Simulation summary

- cubic Co₆Sc₁₂Te(110) slab (Im3̄): r²SCAN (remark: on (110), next to Co and Sc) energy of CH4's fragments side by side in r2SCAN -1.13 eV
- monoclinic SiPN₃ (Cc): the study of doping limits (r2SCAN, against HSE06's band edges) p-type doping limit above the valence-band top 1.96 eV, n-type doping limit below the conduction-band bottom 2.26 eV
- tetragonal Ga₂ZnSiAs₄ (I4̄2m): r2SCAN+rVV10 elongation of the equilibrium shape 1.04, flatness of the equilibrium shape 1, share of the equilibrium shape on its main form of face 51 %, mean surface energy of the equilibrium shape 0.92 J/m², formation energy of a 5 nm particle -0.193 eV per atom, sphericity of the equilibrium shape 0.95
- orthorhombic Cr₂BaO₄ (Pmmn), face: (0 1 0): r²SCAN surface energy of the lowest termination of (010) 0.97 J/m²
- CuHg2AlS4 (I-42m): r2SCAN+rVV10 net moment 0.0 μB/atom
- tetragonal TiPb₉O₁₁ (P4): r2SCAN+rVV10 energy of formation -1.5 eV/atom
- orthorhombic V₂HfO₆ (Pbcn): HSE calculated band gap 2.2 eV
- cubic SiAs₄Se₈ (F4̄3m): DD-r2SCANH with spin-orbit coupling excess of the least direct gap over the band gap by DD-r2SCANH 0.69 eV
- monoclinic Ni₂₄ZnSr₂₃O₇₂ (Cm): r2SCAN+U density 5.33 g/cm³, energy above competing phases 21 meV/atom
- defect chalcopyrite Ga₂ZnS₄ (I4̄): PBEsol-1/2 excess of the least direct gap over the band gap in PBEsol-1/2 0.00 eV
- ilmenite-type LiAsO3 (R-3): HSE energy of formation -1.6 eV/atom
- tetragonal RuLaSiN (P4/nmm): r²SCAN (remark: the magnetic order is undecided) largest atomic moment 0.45 μB, magnetisation 0.00 T, size of the spin polarisation at Fermi level 0.00 %, lead of parallel spins over the best other order -3 meV per magnetic atom